Simulation summary

We ran HSE06 hybrid DFT on Pt on Si's site next to interstitial O in diamond cubic Si (Fd-3m) (charge -1, spin 1/2, about Cs symmetry, nucleus: Si with 4 Si at 2.33 to 2.37 Å, 3.99 Å from the atom with the most spin, mean of 2 alike) (remark: sensitive to the k-mesh; rough, as it's sensitive to the k-mesh; the isotropic part lacks core polarization) and found that its ²⁹Si isotropic hyperfine coupling constant is -16.7 MHz and its anisotropic ²⁹Si hyperfine constant b (A∥ = a + 2b) is -2.89 MHz.